Crystal	Case	Method	Si–O interatomic distance for the new bond in the product structure [Å]
α-cristobalite SiO2(101) with 4.9 single silanols per nm²	reaction O-SiCl3* + H2O + pyridine → O-SiCl2(OH)* + pyridine·HCl (co-reactant's ligand exchange; following O-H* + SiCl4 → O-SiCl3* + HCl; the grafted Si is bonded to one O of the surface), 1.63 nm² cell	r²SCAN+rVV10	1.63